Simulation summary

VOs (Pm-3m) was studied in r²SCAN, where its formation energy per atom equals -0.3 eV per atom.
Within r²SCAN, UNi<sub>4</sub>Zn (F-43m) is found to have an elongation of the equilibrium crystal habit of 1, a flatness of the equilibrium crystal shape of 1, a weighted surface energy γ̄ (Wulff shape) of 1.98 J m-2, a formation energy of a 5 nm nanoparticle of -0.062 eV per atom and a sphericity Ψ of the equilibrium particle shape of 0.98.
Within r²SCAN, Nb<sub>3</sub>Al<sub>2</sub>(101) surface (P4/mbm) is found to have a work function φ of 3.9 eV.
Within r²SCAN, Ti<sub>2</sub>ZnN MAX phase is found to have a volume per atom of 13 Å³ per atom.
VIr3 (Pm-3m) was studied in r²SCAN, where its formation energy per atom equals -0.5 eV per atom.
CaLa<sub>2</sub>Te<sub>4</sub>(100) surface (I-42d) was studied in the study of adsorption in HSE06 (starting from r2SCAN+rVV10's structures) (remark: at this coverage), where its adsorption energy E<sub>ads</sub> of H at the HSE06 level equals 1.06 eV.
SrCu<sub>2</sub>Al<sub>3</sub>(110) surface (Cmcm) was studied in r²SCAN (remark: on the Sr side of (110), O next to Sr, H to Al and Sr), where its r2SCAN H<sub>2</sub>O* dissociation barrier equals 0.47 eV, its adsorption energy ΔE<sub>ads</sub> of H<sub>2</sub>O dissociated into neighboring fragments, calculated with r2SCAN equals -1.15 eV and its DFT-r2SCAN transition-state energy for bond cleavage in H<sub>2</sub>O equals -0.422 eV.
Within r2SCAN+rVV10, Sc<sub>2</sub>Pt<sub>9</sub>Sb(001) surface (P4/mmm) is found to have a surface formation energy of 1.7 J m-2.